First-principles data

When Ga_Hf near the a-HfO2/a-InGa3Zn2O8 interface (1.5 Å into the amorphous HfO2 from interface 2, at a site bonded to 6 O, Fermi level at the VBM of amorphous InGa3Zn2O8, against α-Ga and hcp Hf) is calculated with HSE (remark: one site in one model; includes a wider rearrangement of the stack; a hybrid's energy for a metal is a doubtful reference; not checked against measurements), the E^f (q = 0) is 6.97 eV.